When the silicon–oxygen complex (SiAl–ON) in aluminum nitride (AlN) (charge +1, spin 1/2, about Cs symmetry, nucleus: Al with 1 O at 1.82 Å and 3 N at 1.86 to 1.89 Å, 3.35 Å from the atom with the most spin, mean of 2 alike) is calculated with r2SCAN on HSE06 geometries (remark: this charge is never the stable one), the quadrupole coupling eQVzz/h of ²⁷Al is 6.18 MHz and the net spin on the atom (in its Voronoi cell) is 0.007 electrons. When the fluorine–calcium complex (FO–CaAl) in sapphire (aluminium oxide) (charge +1, spin 1/2, about C1 symmetry, nucleus: Al with 6 O at 1.83 to 1.98 Å, 3.28 Å from the atom with the most spin) is calculated with PBEsol on HSE06 geometries, the quadrupole coupling eQVzz/h of ²⁷Al is 3.49 MHz and the net spin on the atom (in its Voronoi cell) is -0.001 electrons.